With GGA-PBEsol, we obtain for Ca2O6SnTi (P4mm) (remark: doubtful) a lattice constant c of 8.212 Å.